{"formula": "RhZnAl₂", "sg": "Cmme", "xc": "r2SCAN", "modulus of rigidity [GPa]": 72, "Young's modulus [GPa]": 187}
{"formula": "SrThSc2PtGeN", "sg": "P4/nmm", "xc": "r2SCAN", "modulus of rigidity [GPa]": 46, "Young's modulus [GPa]": 117}
{"formula": "CsScTe₃", "sg": "Cmcm", "xc": "r2SCAN+rVV10", "modulus of rigidity [GPa]": 6, "Young's modulus [GPa]": 15}
{"formula": "LaRu2SiN", "sg": "Cmcm", "xc": "r2SCAN", "modulus of rigidity [GPa]": 79, "Young's modulus [GPa]": 208}
{"formula": "HfTaO3N", "sg": "P21", "xc": "r2SCAN", "modulus of rigidity [GPa]": 119, "Young's modulus [GPa]": 306}
{"formula": "PbCd₃Si₂O₉", "sg": "P2₁/c", "xc": "r2SCAN", "modulus of rigidity [GPa]": 53, "Young's modulus [GPa]": 139}
{"formula": "TiRe", "sg": "Pm3̄m", "xc": "r2SCAN", "modulus of rigidity [GPa]": 79, "Young's modulus [GPa]": 214}
{"formula": "SrMgBiI", "sg": "P3̄m1", "xc": "r2SCAN+rVV10", "modulus of rigidity [GPa]": 13, "Young's modulus [GPa]": 31}